How well do first-principles methods describe KZrS2 (R-3m)?

### Lattice constant a
| source | value | notes |
|---|---|---|
| DFT-r2SCAN | 3.745 Å | calculated |
| measured | 3.718 Å | Ia (α-NaFeO2 type), X-ray powder diffraction |

### Lattice constant c
| source | value | notes |
|---|---|---|
| DFT-r2SCAN | 22.25 Å | calculated |
| measured | 22.2 Å | Ia (α-NaFeO2 type), X-ray powder diffraction |